With PBEsol on HSE06 geometries, we obtain for a S_O center in monoclinic zirconium oxide (charge -1, spin 1/2, on the O site with 3 Zr at a mean 2.09 Å, about C1 symmetry, nucleus: Zr with 7 O at 2.03 to 2.32 Å, 4.0 Å from the atom with the most spin) (remark: hardly checked against measurements for such a metal; the orbital term is left out, and may be large; the isotropic part lacks core polarization) an anisotropic component (A∥ − A_iso)/2 of the ⁹¹Zr hyperfine tensor of 1.31 MHz. With PBEsol on HSE06 geometries, we obtain for the (Al_Hf–Hᵢ) defect complex in ordered Hf₀.₅Zr₀.₅O₂ in Pc (polar orthorhombic phase, Hf and Zr in alternate (001) planes, charge -1, spin 1/2, about C1 symmetry, nucleus: Zr with 7 O at 2.04 to 2.31 Å, 3.55 Å from the atom with the most spin) (remark: hardly checked against measurements for such a metal; this charge is never the stable one; the orbital term is left out, and may be large; the isotropic part lacks core polarization) an anisotropic component (A∥ − A_iso)/2 of the ⁹¹Zr hyperfine tensor of 0.57 MHz.